Calculated properties

Compound	Case	Theory	Remark	ΔE$_{B}$(Zn 2p) with respect to the pristine-film Zn average [eV]
amorphous phase of In-Ga-Zn-O with 5:1:6 cation stoichiometry	Zn atom (with a share of the trapped electrons; neighbours O at 1.99, 2.06 and 2.17 Å; nearest metal Zn at 2.43 Å; 1.6 Å from the defect) at an O vacancy with one H 2.4 Å away (charge -1; as H on metal; the missing O was bonded to 1 In and 2 Zn; the metals nearest to the vacant site are Zn at 1.5 Å, Zn at 1.6 Å, In at 2.4 Å, Zn at 2.8 Å and Zn at 2.9 Å)	HSE06 ΔSCF on r2SCAN geometries	not checked against measurements; a learned potential made the glass; it may ionize in a larger cell; metals trap two of the electrons, and in HSE06 such forms are almost never as stable as charge +1; without the cell's charged background, about 0.2 eV higher per unit of positive charge	-0.24
a-InZnO (In:Zn = 1:1)	Zn atom (neighbours O at 1.95, 1.98, 2.00 and 2.07 Å; nearest metal Zn at 2.68 Å; 2.52 Å from the defect) at interstitial H (charge +1; as a hydroxyl; nearest metals Zn at 2.5 Å, Zn at 2.6 Å, Zn at 2.6 Å, In at 2.6 Å and In at 2.8 Å)	LAK ΔSCF on r2SCAN geometries	not checked against measurements; a learned potential made the glass; without the cell's charged background, about 0.2 eV higher per unit of positive charge	0.48